Calculated properties

Task: estimate the PET-MAD-S 1.6 (machine-learned potential) result for orthorhombic AsPZn3 in Cmme.
Answer: mean atomic volume 19.0 Å³ per atom

Q: What does rVV10+U give for tetragonal MoO4W in P-421m?
A: The electronic density of states near the Fermi level (within about 0.4 eV) is 0.139 states/eV per atom.

Q: What does DFT-PBE give for orthorhombic C4Ni13Y4 in Cmmm?
A: The magnetic moment is 0.00 μ_B/atom.

Task: estimate the PBE+D3(BJ) result for hexagonal In2SSe in P63mc.
Answer: formation enthalpy -0.54 eV/atom